First-principles data

Q: What does r²SCAN+rVV10 give for a Cl atom (bonded to 3 Ir of the surface) of the adsorbed product of the step TiCl4 → TiCl3* + Cl* on bare Ir(111) (coverage 0.98 per nm²) (remark: the product may have lower forms)?
A: The shortest bond length Cl-Ir (to the surface) is 2.45 Å, the longest bond length Cl-Ir (to the surface) is 2.52 Å and the height above the adsorbate-free surface's top heavy atom is 1.9 Å.

Q: What does HSE06 on r²SCAN+rVV10 geometries give for a bilayer of α-In2Se3-type Al2Se3 (fourfold side up) on α-In2Se3-type Al2Se3 (fourfold side down) in AbBcA BcAaB stacking (registry given bottom first, anions in caps) (remark: not checked against measurements)?
A: The valence band maximum relative to the vacuum above (at 0.24 of the way from Γ to M) is -5.134 eV, the share of the valence band maximum on layer 1 from the bottom is 50 %, the share of the valence band maximum on layer 2 from the bottom is 50 %, the conduction band minimum relative to the vacuum above (at M) is -2.817 eV, the share of the conduction band minimum on layer 1 from the bottom is 50 % and the share of the conduction band minimum on layer 2 from the bottom is 50 %.

Q: What does r²SCAN+rVV10 give for the reaction Si-H* + InCp → Si-In* + CpH (ligand exchange on a hydrogen-ended surface) on H/Si(100)-(2×1) with one H at each end of every dimer (simulation cell of area 1.18 nm²) (remark: its k-points omit Γ, so the gap may be too wide)?
A: The lowest unoccupied level of the slab (after the step, with any gaseous product gone, relative to vacuum) is -3.32 eV.

Task: estimate the DD-r²SCAN result for the In-Nb pair (In_Hf–Nb_Hf) in baddeleyite-type hafnium(IV) oxide (net magnetization 0 μB (q = 0), 1 μB (q = -1)) (remark: such values missed their lab check).
Answer: vertical emission energy if radiative (electron capture at charge 0) 1.24 eV and vertical photoionization energy (electron release from charge -1) 3.16 eV